Computed values

At the LAK with a full core hole on r²SCAN geometries level, the O atom (of those within 4 Å) whose 1s level changes most at an O vacancy (charge +2) in amorphous In-Ga-Zn oxide (In:Ga:Zn = 3:1:2) (remark: such values missed their lab check; a learned potential made the glass; some sites aren't minima in HSE06; some sites include a lasting rearrangement of the glass) shows a ⟨E_onset⟩ of the O K edge (mean of 29 sites, σ_abs = 0.25 Mb, broadening 1 eV, aligned to exp. ZnO peak) of 531.62 eV, a 29-site minimum of the O K-shell photoabsorption threshold Eth (0.25 Mb crossing, 1 eV smearing, calibrated to the experimental ZnO peak position) of 530.40 eV, a 29-site maximum of the O K-shell photoabsorption threshold Eth (0.25 Mb crossing, 1 eV smearing, calibrated to the experimental ZnO peak position) of 532.56 eV, a 1σ(E_onset) for O K-edge absorption over 29 sites of 0.53 eV, an O K-edge onset for O bonded to 2 In + 1 Ga + 1 Zn (σ = 0.25 Mb, 1 eV broadening, calibrated to expt. ZnO peak, avg. of 6 sites) of 531.87 eV and an O K-edge absorption onset averaged over the 5 sites bonded to 2 In and 2 Zn (0.25 Mb threshold, 1 eV broadening, calibrated to the measured ZnO peak) of 531.34 eV.
At the r²SCAN with half a core hole level, an O atom (neighbours Ga at 1.96 Å (which has 4 O), Ga at 1.97 Å (4 O), In at 2.18 Å (5 O), In at 2.38 Å (6 O); 2.25 Å from the defect) at an O vacancy (charge +2; the missing O was bonded to 1 In and 2 Ga; nearest metals Ga at 2.1 Å, In at 2.3 Å, Ga at 3.1 Å, Ga at 3.5 Å and In at 3.6 Å) in a-InGaO (In:Ga = 1:5) (broadened by 1 eV, energy scale aligned to the experimental peak of ZnO) (remark: such values missed their lab check; a learned potential made the glass) shows a photon energy at which the O K-edge absorption cross section first reaches 0.25 Mb of 532.56 eV, an E_centroid (O K-edge XAS, 528–548 eV) of 538.60 eV, an O K-edge XANES peak energy (peak 1 of 3) of 534.3 eV, an energy of the 2nd of 3 maxima in the oxygen K-edge X-ray absorption spectrum of 536.9 eV and a position of the 3rd of 3 oxygen K-edge X-ray absorption peaks of 540.5 eV.
According to LAK with a full core hole on r²SCAN geometries, an O atom (neighbours Ga at 1.84 Å (which has 4 O), Ga at 1.90 Å (5 O), Ga at 1.91 Å (3 O); 2.96 Å from the defect) at an O vacancy (charge 0; the missing O was bonded to 1 In and 2 Ga; nearest metals Ga at 1.3 Å, Ga at 1.7 Å, In at 2.5 Å, Ga at 3.1 Å and Ga at 3.4 Å) in amorphous In-Ga-Zn oxide (In:Ga:Zn = 1:4:1) (1 eV broadening, energy scale calibrated to ZnO's measured peak) (remark: such values missed their lab check; a learned potential made the glass) has a photon energy at which the O K-edge absorption cross section first reaches 0.25 Mb of 532.92 eV, an E_centroid (O K-edge XAS, 528–548 eV) of 538.82 eV, an O K-edge XANES peak energy (peak 1 of 2) of 535.0 eV and an energy of the 2nd of 2 maxima in the oxygen K-edge X-ray absorption spectrum of 538.7 eV.
At the r²SCAN with half a core hole level, an O atom (neighbours Ga at 1.79 Å (which has 4 O), Zn at 1.87 Å (4 O), Zn at 1.93 Å (4 O)) in a-GaZnO (Ga:Zn = 1:2) (non-defective cell, melt-quench realization 2, spectrum broadened by 1 eV, photon energies calibrated using the experimental ZnO peak) (remark: such values missed their lab check; a learned potential made the glass) shows a photon energy at which the O K-edge absorption cross section first reaches 0.25 Mb of 532.33 eV, an E_centroid (O K-edge XAS, 528–548 eV) of 539.05 eV, an O K-edge XANES peak energy (peak 1 of 2) of 536.9 eV and an energy of the 2nd of 2 maxima in the oxygen K-edge X-ray absorption spectrum of 544.6 eV.
According to r²SCAN with a full core hole, a hydroxyl's O at interstitial H (charge +1) in a-InZnO (In:Zn = 1:2) (remark: such values missed their lab check; a learned potential made the glass; some sites aren't minima in HSE06; some sites include a lasting rearrangement of the glass) has a ⟨E_onset⟩ of the O K edge (mean of 27 sites, σ_abs = 0.25 Mb, broadening 1 eV, aligned to exp. ZnO peak) of 533.35 eV, a 27-site minimum of the O K-shell photoabsorption threshold Eth (0.25 Mb crossing, 1 eV smearing, calibrated to the experimental ZnO peak position) of 532.73 eV, a 27-site maximum of the O K-shell photoabsorption threshold Eth (0.25 Mb crossing, 1 eV smearing, calibrated to the experimental ZnO peak position) of 533.84 eV, a 1σ(E_onset) for O K-edge absorption over 27 sites of 0.29 eV, an arithmetic mean of the oxygen K-edge onsets of the 3 sites whose bonding environment is 2 In (defined at 0.25 Mb, 1 eV spectral broadening, energy axis calibrated with the measured ZnO peak) of 533.01 eV and an O K-edge absorption onset averaged over the 6 sites bonded to 2 In and 1 Zn (0.25 Mb threshold, 1 eV broadening, calibrated to the measured ZnO peak) of 533.36 eV.
At the r²SCAN with half a core hole level, an O atom (neighbours Zn at 1.93 Å (which has 4 O), Zn at 1.98 Å (5 O), Zn at 1.99 Å (4 O), Zn at 2.10 Å (5 O)) in a-In–Ga–Zn–O with cation ratio In:Ga:Zn = 1:1:4 (non-defective cell, melt-quench realization 5, spectrum broadened by 1 eV, photon energies calibrated using the experimental ZnO peak) (remark: such values missed their lab check; a learned potential made the glass) shows a photon energy at which the O K-edge absorption cross section first reaches 0.25 Mb of 531.85 eV, an E_centroid (O K-edge XAS, 528–548 eV) of 538.65 eV, an O K-edge XANES peak energy (peak 1 of 3) of 534.7 eV, an energy of the 2nd of 3 maxima in the oxygen K-edge X-ray absorption spectrum of 537.9 eV and a position of the 3rd of 3 oxygen K-edge X-ray absorption peaks of 540.1 eV.
According to LAK with a full core hole on r²SCAN geometries, an O atom (neighbours Zn at 1.95 Å (which has 4 O), Zn at 1.96 Å (4 O), Zn at 1.96 Å (4 O), Zn at 1.99 Å (4 O)) in a-InZnO (In:Zn = 1:5) (defect-free, quenched sample 1, rearranged to a lower-energy structure, broadened by 1 eV, energy axis aligned to the experimental ZnO peak) (remark: such values missed their lab check; a learned potential made the glass) has a photon energy at which the O K-edge absorption cross section first reaches 0.25 Mb of 532.51 eV, an E_centroid (O K-edge XAS, 528–548 eV) of 538.46 eV, an O K-edge XANES peak energy (peak 1 of 2) of 535.4 eV and an energy of the 2nd of 2 maxima in the oxygen K-edge X-ray absorption spectrum of 543.9 eV.
According to r²SCAN with half a core hole, an O atom (neighbours Ga at 1.85 Å (which has 4 O), Ga at 1.88 Å (5 O), In at 2.21 Å (5 O); 3.9 Å from the defect) at an O vacancy (charge +2; the missing O was bonded to 2 In and 1 Ga; nearest metals In at 2.1 Å, In at 2.7 Å, Ga at 3.0 Å, Ga at 3.0 Å and Ga at 3.2 Å) in a-InGaO (In:Ga = 1:1) (broadened by 1 eV, energy scale aligned to the experimental peak of ZnO) (remark: such values missed their lab check; a learned potential made the glass; includes a lasting rearrangement of the glass) has a photon energy at which the O K-edge absorption cross section first reaches 0.25 Mb of 532.19 eV, an E_centroid (O K-edge XAS, 528–548 eV) of 539.14 eV, an O K-edge XANES peak energy (peak 1 of 2) of 534.8 eV and an energy of the 2nd of 2 maxima in the oxygen K-edge X-ray absorption spectrum of 539.7 eV.
At the LAK with a full core hole on r²SCAN geometries level, an O atom (neighbours Ga at 1.79 Å (which has 4 O), In at 2.08 Å (5 O), In at 2.11 Å (6 O)) in a-In–Ga–Zn–O with cation ratio In:Ga:Zn = 2:3:1 (non-defective cell, melt-quench realization 8, spectrum broadened by 1 eV, photon energies calibrated using the experimental ZnO peak) (remark: such values missed their lab check; a learned potential made the glass) shows a photon energy at which the O K-edge absorption cross section first reaches 0.25 Mb of 532.00 eV, an E_centroid (O K-edge XAS, 528–548 eV) of 538.43 eV, an O K-edge XANES peak energy (peak 1 of 3) of 534.1 eV, an energy of the 2nd of 3 maxima in the oxygen K-edge X-ray absorption spectrum of 537.6 eV and a position of the 3rd of 3 oxygen K-edge X-ray absorption peaks of 541.6 eV.
According to r²SCAN with a full core hole, an O atom (neighbours Ga at 1.90 Å (which has 4 O), Zn at 2.07 Å (4 O), Zn at 2.19 Å (4 O), In at 2.28 Å (5 O)) in amorphous In-Ga-Zn oxide (In:Ga:Zn = 5:1:6) (defect-free, quenched sample 5, 1 eV broadening, energy scale calibrated to ZnO's measured peak) (remark: such values missed their lab check; a learned potential made the glass) has a photon energy at which the O K-edge absorption cross section first reaches 0.25 Mb of 531.89 eV, an E_centroid (O K-edge XAS, 528–548 eV) of 538.05 eV, an O K-edge XANES peak energy (peak 1 of 3) of 533.7 eV, an energy of the 2nd of 3 maxima in the oxygen K-edge X-ray absorption spectrum of 536.3 eV and a position of the 3rd of 3 oxygen K-edge X-ray absorption peaks of 541.9 eV.
According to r²SCAN with half a core hole, an O atom (neighbours Ga at 1.88 Å (which has 5 O), Ga at 1.98 Å (6 O), In at 2.18 Å (5 O), In at 2.50 Å (4 O); 2.75 Å from the defect) at an O vacancy (charge 0; the missing O was bonded to 4 In; nearest metals In at 1.6 Å, In at 2.2 Å, In at 2.2 Å, In at 2.6 Å and In at 3.6 Å) in amorphous In-Ga oxide (In:Ga = 2:1) (1 eV broadening, energy scale calibrated to ZnO's measured peak) (remark: such values missed their lab check; a learned potential made the glass) has a photon energy at which the O K-edge absorption cross section first reaches 0.25 Mb of 531.42 eV, an E_centroid (O K-edge XAS, 528–548 eV) of 538.99 eV, an O K-edge XANES peak energy (peak 1 of 2) of 535.0 eV and an energy of the 2nd of 2 maxima in the oxygen K-edge X-ray absorption spectrum of 541.2 eV.
At the LAK with a full core hole on r²SCAN geometries level, an O atom (neighbours In at 2.14 Å (which has 6 O), In at 2.14 Å (5 O), Zn at 2.15 Å (5 O), In at 2.25 Å (6 O)) in amorphous In-Zn oxide (In:Zn = 5:1) (defect-free, quenched sample 6, 1 eV broadening, energy scale calibrated to ZnO's measured peak) (remark: such values missed their lab check; a learned potential made the glass) shows a photon energy at which the O K-edge absorption cross section first reaches 0.25 Mb of 531.43 eV, an E_centroid (O K-edge XAS, 528–548 eV) of 538.29 eV, an O K-edge XANES peak energy (peak 1 of 3) of 533.1 eV, an energy of the 2nd of 3 maxima in the oxygen K-edge X-ray absorption spectrum of 539.2 eV and a position of the 3rd of 3 oxygen K-edge X-ray absorption peaks of 546.4 eV.
At the r²SCAN with half a core hole level, an O atom (neighbours Zn at 1.84 Å (which has 4 O), Zn at 1.89 Å (4 O), In at 2.09 Å (6 O)) in a-In–Ga–Zn–O with cation ratio In:Ga:Zn = 3:1:1 (non-defective cell, melt-quench realization 5, spectrum broadened by 1 eV, photon energies calibrated using the experimental ZnO peak) (remark: such values missed their lab check; a learned potential made the glass) shows a photon energy at which the O K-edge absorption cross section first reaches 0.25 Mb of 531.79 eV, an E_centroid (O K-edge XAS, 528–548 eV) of 538.79 eV, an O K-edge XANES peak energy (peak 1 of 3) of 534.0 eV, an energy of the 2nd of 3 maxima in the oxygen K-edge X-ray absorption spectrum of 535.3 eV and a position of the 3rd of 3 oxygen K-edge X-ray absorption peaks of 539.7 eV.
According to LAK with a full core hole on r²SCAN geometries, an O atom (neighbours Ga at 1.83 Å (which has 4 O), Zn at 1.92 Å (4 O), Zn at 1.92 Å (4 O); 3.45 Å from the defect) at an O vacancy (charge +2; the missing O was bonded to 4 Zn; nearest metals Zn at 2.2 Å, Zn at 2.5 Å, Zn at 2.6 Å, Ga at 3.3 Å and Ga at 3.6 Å) in a-In–Ga–Zn–O with cation ratio In:Ga:Zn = 1:1:2 (broadened by 1 eV, energy scale aligned to the experimental peak of ZnO) (remark: such values missed their lab check; a learned potential made the glass) has a photon energy at which the O K-edge absorption cross section first reaches 0.25 Mb of 532.08 eV, an E_centroid (O K-edge XAS, 528–548 eV) of 538.58 eV, an O K-edge XANES peak energy (peak 1 of 2) of 534.8 eV and an energy of the 2nd of 2 maxima in the oxygen K-edge X-ray absorption spectrum of 546.8 eV.
According to r²SCAN with a full core hole, an O atom (of a hydroxyl; neighbours Ga at 1.93 Å (which has 4 O), In at 2.35 Å (6 O); H at 0.975 Å; 0.97 Å from the defect) at interstitial H (charge +1; as a hydroxyl; nearest metals Ga at 2.4 Å, In at 2.6 Å, In at 2.8 Å, Zn at 2.9 Å and Ga at 3.1 Å) in InGaZnO₄ (amorphous, quench rate = 270 K/ps) (broadened by 1 eV, energy scale aligned to the experimental peak of ZnO) (remark: such values missed their lab check; a learned potential made the glass) has a photon energy at which the O K-edge absorption cross section first reaches 0.25 Mb of 533.74 eV, an E_centroid (O K-edge XAS, 528–548 eV) of 538.82 eV and an energy position E_max of the only O K-edge XAS maximum of 535.5 eV.
According to r²SCAN with a full core hole, an O atom (neighbours Zn at 1.92 Å (which has 4 O), Zn at 1.97 Å (4 O), Ga at 2.03 Å (5 O), In at 2.23 Å (6 O)) in a-In–Ga–Zn–O with cation ratio In:Ga:Zn = 1:3:6 (non-defective cell, melt-quench realization 5, spectrum broadened by 1 eV, photon energies calibrated using the experimental ZnO peak) (remark: such values missed their lab check; a learned potential made the glass) has a photon energy at which the O K-edge absorption cross section first reaches 0.25 Mb of 532.31 eV, an E_centroid (O K-edge XAS, 528–548 eV) of 538.62 eV, an O K-edge XANES peak energy (peak 1 of 2) of 534.5 eV and an energy of the 2nd of 2 maxima in the oxygen K-edge X-ray absorption spectrum of 538.1 eV.